DFT results

* Zr3Ti2Ir3 intermetallic in P6_3/mcm, no. 193: MACE-MPA-0 (machine-learned potential) elastic constant C44 48.62 GPa, Poisson's ratio (Hill average) 0.346
* IrPd3Al4 in R3, neutral Ir vacancy, 32-atom cell: r2SCAN density of states within about 0.4 eV of the Fermi level 0.351 states/eV per atom
* TiN3Cl3 in P-1, no. 2, neutral Ti monovacancy (V_{Ti}), 28-atom supercell: HSE06+D3(BJ) calculated widest gap near the Fermi level 1.676 eV, calculated gap between filled and empty levels 1.052 eV, net spin moment of the cell 2 μB, largest spin moment on one atom 0.445 μB
* sodium gold oxide Na3AuO2 in P4_2/mnm, no. 136, (100)-oriented surface, thickness t = 4.8 Å: r2SCAN electron affinity 1.51 eV
* GaAl2N2P in P3m1, neutral N vacancy (next to 1 Al and 3 Ga), 24-atom cell, from the pure elements: LDA (remark: doubtful: it includes the strain energy of another functional's geometry) formation energy 3.25 eV
* ordered Hg0.5Zn0.5S(010) slab in Pmc2_1, no. 26, thickness t = 6.9 Å: r2SCAN surface energy 0.25 J/m²
* rhodium gallium selenide RhGaSe3, Sn dopant on a Ga site (Sn_{Ga}) in a sheet, 1 out of 4: PBEsol (remark: doubtful) net spin moment of the cell 0.301 μB, largest spin moment on one atom 0.043 μB
* rhodium bismuth selenide Rh3Bi2Se2 in C2/m, no. 12: HSE06 formation energy -0.50 eV per atom